compound; space group; functional; ΔEf [eV/atom]
Sc₃Nb₃Ru₁₀B₄; Amm2; r2SCAN meta-GGA; -0.60
SbAs3; Pmmn; r2SCAN meta-GGA; 0.04
Cs₂Cu(CO₃)₂; Fdd2; r2SCAN meta-GGA; -1.59
Fr2Ag2TiSe4; C222; r2SCAN+rVV10; -1.08